Calculated properties

crystal & system & theory & remark & largest C-Mn-Cl angle [degrees] \\
\hline
gaseous MnCl(CO)5⁺ & doublet, cation of: pentacarbonylchloromanganese & ωB97X-D3(BJ) & a ground state's spin is unsure & 180 \\